[HSE] TiNi (No. 62) (remark: doubtful: the average over energy may be far from the value at the Fermi level itself, and can even change the other way): density of states within about 0.2 eV of the Fermi energy = 0.274 states/eV per atom
[HLE17] beta-MoB, (001) in-plane biaxial strain of +1.6%: density of states within about 0.2 eV of the Fermi energy = 0.518 states/eV per atom, mean Fermi velocity ⟨v_F⟩ = 5.099 10⁵ m/s
[WC] La4Cu3Zn (No. 123), at 8 GPa: density of states within about 0.2 eV of the Fermi energy = 1.058 states/eV per atom
[GGA-PBEsol] YB6 (No. 221): density of states within about 0.2 eV of the Fermi energy = 0.121 states/eV per atom
[GGA-PBEsol] TaNb2W2Ti (No. 65): density of states within about 0.2 eV of the Fermi energy = 1.124 states/eV per atom, polycrystalline shear modulus in the Voigt-Reuss-Hill approximation = 56.31 GPa, polycrystalline Young's modulus (Hill) = 154.8 GPa, intraband plasma frequency ω_p (isotropic average) = 6.127 eV, product of resistivity and electron mean free path, averaged over directions = 6.711 10⁻¹⁶ Ω m², VRH Poisson's ratio = 0.374
[AM05] BaYAu2 (No. 123), fixed BaCaAu2 cell (remark: doubtful): density of states within about 0.2 eV of the Fermi energy = 0.727 states/eV per atom, mean Fermi velocity ⟨v_F⟩ = 4.933 10⁵ m/s
[r2SCAN+D3(BJ)-ATM] Sc2C (No. 141): density of states within about 0.2 eV of the Fermi energy = 0.462 states/eV per atom
[DFT-LDA] YAu2Ge2 (No. 139), at 3 GPa: density of states within about 0.2 eV of the Fermi energy = 0.240 states/eV per atom
[HSE] Ti2Au2NiCuZn2 (No. 115): density of states within about 0.2 eV of the Fermi energy = 0.476 states/eV per atom
[r²SCAN] ZrV2C2 (R-3m): density of states within about 0.2 eV of the Fermi energy = 0.388 states/eV per atom
[TM] WMoGeSi3 (No. 38): density of states within about 0.2 eV of the Fermi energy = 0.092 states/eV per atom
[rMS-RPBEl] HfNi2B2 (I4/mmm): density of states within about 0.2 eV of the Fermi energy = 0.519 states/eV per atom